{"formula": "bare Ru(0001) versus amorphous SiO2 with 4.1 OH per nm²", "case": "initial uptake of TiBr4 with no inhibitor, precursor at 10 Pa", "xc": "transition-state theory on rev-vdW-DF2//r2SCAN+rVV10 (no better than guessing on published processes)", "remark": "this method missed its lab check on sticking probabilities; first steps on ideal surfaces, not a film's selectivity; one patch of a glass that a learned potential made; the reference surface relaxed to a lower form; the slab has a lower form; this approach missed its lab check on selectivity; uptake on Ru(0001) may be too high; uptake on SiO2 is rough", "log10[uptake rate on Ru(0001) / uptake rate on SiO2] at 250 °C": 4.0, "log10[uptake rate on Ru(0001) / uptake rate on SiO2] at 400 °C": 4.2, "log10[uptake rate on Ru(0001) / uptake rate on SiO2] at 550 °C": 4.2}